DFT results

Sn3InN (space group Pm-3m) was studied in MACE-MPA-0 (machine-learned potential), where its formation energy equals 0.50 eV atom⁻¹. Within PBEsol, Cu4Al (space group C2/m) is found to have an electrical resistivity at 300 K of 3.8 μΩ cm. Within PBEsol, Sc3WRu4 (space group #123) is found to have a mean density of states in a window of roughly ±0.2 eV centred on EF of 0.451 states/eV per atom, a VRH shear modulus G of 84.24 GPa, a VRH-averaged elastic modulus E of 219.1 GPa, an elastic stiffness coefficient c11 of 319.5 GPa, an elastic stiffness coefficient c12 of 129.6 GPa and an elastic stiffness coefficient c13 of 111.8 GPa. Within LDA, Ga2AsBi (space group #122) is found to have a cell volume per atom of 26.1 Å³/atom. Within HSE06, YAg2Si2 (space group #139) is found to have a formation energy of -0.43 eV atom⁻¹. Al2Ir (space group #12) was studied in PBEsol, where its lowest zone-centre optic mode frequency (negative when imaginary) equals 62.41 cm⁻¹, its electron-phonon coupling parameter equals 0.585 and its electronic mean free path at room temperature equals 5.184 nm. BiSbTe2I2 (space group #6) was studied in r2SCAN+D3(BJ), where its formation energy equals -0.46 eV atom⁻¹. SbAlF6 (space group R-3) (on the lattice of IrAlF6) was studied in r2SCAN, where its calculated bandgap energy equals 4.60 eV. Within PBEsol, In2AlP3 (space group #8) is found to have a bulk elastic modulus of 60 GPa. Within MACE-MPA-0 (machine-learned potential), Sc2In2AlN5 (space group #160) is found to have a cell volume per atom of 11.5 Å³/atom. TaCoNiCu (space group Pmmm) was studied in r2SCAN+rVV10, where its cell volume per atom equals 12.2 Å³/atom. Within GFN1-xTB (tight binding), zinc-blende gallium nitride ((001) plane strained biaxially by -0.8%) is found to have an E_strain of 0.779 meV per atom and a mean in-plane normal stress in the tension-positive convention of -1.210 GPa.